We ran B1WC on Zn5SSe3Te [R3m] and found that its theoretical band-gap energy is 1.27 eV.
We ran TM on Ir3Ga2Al [P4/mmm] (+0.75% biaxial strain in the (001) plane) and found that its theoretical band-gap energy is 0.00 eV.